Crystal & Symmetry & Functional & Remark & Result \\
\hline
Rb$_2$AgCaF$_6$ & P4/mmm & DFT-r2SCAN & - & formation energy -2.88 eV per atom \\
Ba$_6$N$_3$H$_2$Cl & P$\bar{3}$m1 & r2SCAN+rVV10 & - & electrons per atom (filled shells, Ba 5p) 6.0; band centre from the valence band top (filled shells, Ba 5p) -12.52 eV; electrons per atom (filled shells, N 2p) 4.7; band centre from the valence band top (filled shells, N 2p) -0.49 eV; electrons per atom (filled shells, H 1s) 1.6; band centre from the valence band top (filled shells, H 1s) -2.80 eV \\
Ba$_2$NdInS$_5$ & Cmc2$_1$ & r2SCAN+rVV10 & 4f levels left out & energy above hull 11 meV/atom; density 4.71 g/cm³ \\
TlH$_2$F$_3$ & C2/c & DFT-r2SCAN & - & electron density of states mass 2.2 m_e; effective density of conduction states at 300 K 7.9e+19 per cm³; distance to the next conduction band 0.39 eV; hole mass 1.7 m_e; hole density of states mass 4.9 m_e; effective density of valence states at 300 K 2.7e+20 per cm³ \\
Al$_2$VCl$_8$ & C2/c & r2SCAN+U+rVV10 & - & gap slope with pressure -19.3 meV/GPa; calculated gap slope with log volume 0.22 eV; calculated least direct gap slope with log volume 0.22 eV; log moment slope with log volume 0.00; hydrostatic bulk modulus 11.5 GPa \\
RbKFeO$_3$ & P$\bar{1}$ & r2SCAN+U & - & net magnetic moment 0.00 μB per atom \\
Mg$_6$Ni$_5$Cu & Cmmm & DFT-r2SCAN & - & plasma frequency 5.65 eV; rms Fermi velocity 6.55 ×10⁵ m/s; resistivity times mean free path 11.4 ×10⁻¹⁶ Ω m²; lowest plasma frequency 5.34 eV; highest plasma frequency 5.84 eV; resistivity times mean free path along best axis 10.4 ×10⁻¹⁶ Ω m² \\
KH$_2$PO$_3$S & Cm & r2SCAN shifted to the HSE06 gap & - & onset of direct absorption at 1 per μm 6.12 eV; calculated onset above band gap 0.12 eV; onset of direct absorption at 10 per μm 7.00 eV; direct absorption at 589 nm 0.00 per μm; efficiency of an ideal solar cell 0.5 μm thick by direct absorption 0.0 % \\